Simulation summary

According to DFT-r2SCAN, tetragonal NiHoB₄ (I4/mmm) has a Drude plasma frequency of 2.79 eV, an RMS Fermi velocity of 3.27 ×10⁵ m/s, a ρ0λ product of 22.7 ×10⁻¹⁶ Ω m², a lowest Drude plasma frequency of 2.76 eV, a highest plasma frequency ωp in any direction of 2.85 eV and a ρ × λ (best axis) of 21.6 ×10⁻¹⁶ Ω m².

At the r²SCAN+rVV10 level, rhombohedral Pu₃AgTl₄S₈ (R-3m) shows a Drude plasma frequency of 0.53 eV, an RMS Fermi velocity of 0.70 ×10⁵ m/s, a ρ0λ product of 152 ×10⁻¹⁶ Ω m², a lowest Drude plasma frequency of 0.48 eV, a highest plasma frequency ωp in any direction of 0.61 eV and a ρ × λ (best axis) of 139 ×10⁻¹⁶ Ω m².

According to DFT-r2SCAN, orthorhombic In₅Y₆Li (Cmmm) has a Drude plasma frequency of 2.16 eV, an RMS Fermi velocity of 3.06 ×10⁵ m/s, a ρ0λ product of 35.3 ×10⁻¹⁶ Ω m², a lowest Drude plasma frequency of 1.96 eV, a highest plasma frequency ωp in any direction of 2.40 eV and a ρ × λ (best axis) of 29.8 ×10⁻¹⁶ Ω m².

At the DFT-r2SCAN level, monoclinic NbTa₃Ti (C2/m) shows a Drude plasma frequency of 4.93 eV, an RMS Fermi velocity of 3.52 ×10⁵ m/s, a ρ0λ product of 7.89 ×10⁻¹⁶ Ω m², a lowest Drude plasma frequency of 4.77 eV, a highest plasma frequency ωp in any direction of 5.13 eV and a ρ × λ (best axis) of 7.45 ×10⁻¹⁶ Ω m².

According to DFT-r2SCAN, cubic Al₁₃Zn₁₆ (I-43m) has a Drude plasma frequency of 5.61 eV, an RMS Fermi velocity of 8.77 ×10⁵ m/s and a ρ0λ product of 14.9 ×10⁻¹⁶ Ω m².

According to DFT-r2SCAN, tetragonal AlMo₂V (P4₂/mmc) has a Drude plasma frequency of 2.62 eV, an RMS Fermi velocity of 2.57 ×10⁵ m/s, a ρ0λ product of 20.5 ×10⁻¹⁶ Ω m², a lowest Drude plasma frequency of 2.36 eV, a highest plasma frequency ωp in any direction of 3.06 eV and a ρ × λ (best axis) of 15.6 ×10⁻¹⁶ Ω m².

At the DFT-r2SCAN level, hexagonal SnInBa (P-6m2) shows a Drude plasma frequency of 3.80 eV, an RMS Fermi velocity of 6.33 ×10⁵ m/s, a ρ0λ product of 22.5 ×10⁻¹⁶ Ω m², a lowest Drude plasma frequency of 2.48 eV, a highest plasma frequency ωp in any direction of 4.31 eV and a ρ × λ (best axis) of 18.2 ×10⁻¹⁶ Ω m².

At the DFT-r2SCAN level, tetragonal CuHoSb₂ (P4/nmm) shows a Drude plasma frequency of 5.07 eV, an RMS Fermi velocity of 8.72 ×10⁵ m/s, a ρ0λ product of 19.3 ×10⁻¹⁶ Ω m², a lowest Drude plasma frequency of 2.33 eV, a highest plasma frequency ωp in any direction of 5.99 eV and a ρ × λ (best axis) of 14.5 ×10⁻¹⁶ Ω m².

At the r²SCAN+rVV10 level, orthorhombic Pt₂Sr₃Sb₃ (Cmcm) shows a Drude plasma frequency of 2.71 eV, an RMS Fermi velocity of 5.25 ×10⁵ m/s, a ρ0λ product of 37.0 ×10⁻¹⁶ Ω m², a lowest Drude plasma frequency of 2.20 eV, a highest plasma frequency ωp in any direction of 3.38 eV and a ρ × λ (best axis) of 25.5 ×10⁻¹⁶ Ω m².

According to DFT-r2SCAN, ScHf3Si4 (Pm) has a Drude plasma frequency of 3.07 eV, an RMS Fermi velocity of 3.85 ×10⁵ m/s, a ρ0λ product of 21.8 ×10⁻¹⁶ Ω m², a lowest Drude plasma frequency of 2.72 eV, a highest plasma frequency ωp in any direction of 3.27 eV and a ρ × λ (best axis) of 18.8 ×10⁻¹⁶ Ω m².

According to r²SCAN+rVV10, monoclinic VCr₂Te₆ (C2/m) has a Drude plasma frequency of 2.51 eV, an RMS Fermi velocity of 4.20 ×10⁵ m/s, a ρ0λ product of 36.5 ×10⁻¹⁶ Ω m², a lowest Drude plasma frequency of 1.61 eV, a highest plasma frequency ωp in any direction of 3.20 eV and a ρ × λ (best axis) of 20.3 ×10⁻¹⁶ Ω m².

According to DFT-r2SCAN, tetragonal ZnPt₆Pd (P4/mmm) has a Drude plasma frequency of 5.68 eV, an RMS Fermi velocity of 4.17 ×10⁵ m/s, a ρ0λ product of 7.02 ×10⁻¹⁶ Ω m², a lowest Drude plasma frequency of 5.22 eV, a highest plasma frequency ωp in any direction of 5.89 eV and a ρ × λ (best axis) of 6.72 ×10⁻¹⁶ Ω m².

At the DFT-r2SCAN level, Mg3Ni9C2P (P-3m1) shows a Drude plasma frequency of 2.86 eV, an RMS Fermi velocity of 2.95 ×10⁵ m/s, a ρ0λ product of 19.3 ×10⁻¹⁶ Ω m², a lowest Drude plasma frequency of 2.49 eV, a highest plasma frequency ωp in any direction of 3.02 eV and a ρ × λ (best axis) of 16.6 ×10⁻¹⁶ Ω m².

At the r²SCAN+rVV10 level, Sr4Au2Bi5 (P2/m) shows a Drude plasma frequency of 4.37 eV, an RMS Fermi velocity of 7.53 ×10⁵ m/s, a ρ0λ product of 21.1 ×10⁻¹⁶ Ω m², a lowest Drude plasma frequency of 2.65 eV, a highest plasma frequency ωp in any direction of 6.42 eV and a ρ × λ (best axis) of 10.9 ×10⁻¹⁶ Ω m².

At the r²SCAN+rVV10 level, tetragonal Ti₂Gd₂O₅Te₂ (I4/mmm) shows a Drude plasma frequency of 1.36 eV, an RMS Fermi velocity of 2.81 ×10⁵ m/s, a ρ0λ product of 80.3 ×10⁻¹⁶ Ω m², a lowest Drude plasma frequency of 0.04 eV, a highest plasma frequency ωp in any direction of 1.66 eV and a ρ × λ (best axis) of 53.6 ×10⁻¹⁶ Ω m².

According to DFT-r2SCAN, tetragonal ordered BaAg₂In₀.₅Ga₁.₅ (P-4m2) has a Drude plasma frequency of 4.21 eV, an RMS Fermi velocity of 5.10 ×10⁵ m/s, a ρ0λ product of 16.0 ×10⁻¹⁶ Ω m², a lowest Drude plasma frequency of 3.09 eV, a highest plasma frequency ωp in any direction of 4.66 eV and a ρ × λ (best axis) of 12.7 ×10⁻¹⁶ Ω m².

According to DFT-r2SCAN, tetragonal Au₂Pd₉Zr (P4/mmm) has a Drude plasma frequency of 4.02 eV, an RMS Fermi velocity of 3.70 ×10⁵ m/s, a ρ0λ product of 14.2 ×10⁻¹⁶ Ω m², a lowest Drude plasma frequency of 3.83 eV, a highest plasma frequency ωp in any direction of 4.11 eV and a ρ × λ (best axis) of 13.1 ×10⁻¹⁶ Ω m².

According to DFT-r2SCAN, tetragonal Zn₂YSi₂ (I4/mmm) has a Drude plasma frequency of 5.85 eV, an RMS Fermi velocity of 8.66 ×10⁵ m/s, a ρ0λ product of 12.9 ×10⁻¹⁶ Ω m², a lowest Drude plasma frequency of 4.89 eV, a highest plasma frequency ωp in any direction of 7.41 eV and a ρ × λ (best axis) of 8.18 ×10⁻¹⁶ Ω m².

At the DFT-r2SCAN level, NbCoIrGa (I-4m2) shows a Drude plasma frequency of 2.35 eV, an RMS Fermi velocity of 3.61 ×10⁵ m/s, a ρ0λ product of 36.8 ×10⁻¹⁶ Ω m², a lowest Drude plasma frequency of 1.62 eV, a highest plasma frequency ωp in any direction of 3.38 eV and a ρ × λ (best axis) of 18.8 ×10⁻¹⁶ Ω m².

According to r²SCAN+rVV10, tetragonal Sn₃AsTe₂ (I4/mmm) has a Drude plasma frequency of 4.39 eV, an RMS Fermi velocity of 6.29 ×10⁵ m/s, a ρ0λ product of 18.4 ×10⁻¹⁶ Ω m², a lowest Drude plasma frequency of 2.93 eV, a highest plasma frequency ωp in any direction of 4.97 eV and a ρ × λ (best axis) of 14.5 ×10⁻¹⁶ Ω m².

According to r²SCAN+rVV10, orthorhombic AlSrAs (Pnma) has a Drude plasma frequency of 0.91 eV, an RMS Fermi velocity of 3.64 ×10⁵ m/s, a ρ0λ product of 233 ×10⁻¹⁶ Ω m², a lowest Drude plasma frequency of 0.74 eV, a highest plasma frequency ωp in any direction of 1.15 eV and a ρ × λ (best axis) of 154 ×10⁻¹⁶ Ω m².

According to DFT-r2SCAN, cubic FeMoNbTa (F-43m) has a Drude plasma frequency of 4.15 eV, an RMS Fermi velocity of 4.76 ×10⁵ m/s and a ρ0λ product of 15.1 ×10⁻¹⁶ Ω m².

According to DFT-r2SCAN, orthorhombic Pd₆Mg₂P (Immm) has a Drude plasma frequency of 3.82 eV, an RMS Fermi velocity of 4.52 ×10⁵ m/s, a ρ0λ product of 16.7 ×10⁻¹⁶ Ω m², a lowest Drude plasma frequency of 3.52 eV, a highest plasma frequency ωp in any direction of 4.09 eV and a ρ × λ (best axis) of 14.3 ×10⁻¹⁶ Ω m².

At the DFT-r2SCAN level, orthorhombic Mg₆YLa₅ (Cmmm) shows a Drude plasma frequency of 2.53 eV, an RMS Fermi velocity of 2.73 ×10⁵ m/s, a ρ0λ product of 23.4 ×10⁻¹⁶ Ω m², a lowest Drude plasma frequency of 2.47 eV, a highest plasma frequency ωp in any direction of 2.63 eV and a ρ × λ (best axis) of 19.9 ×10⁻¹⁶ Ω m².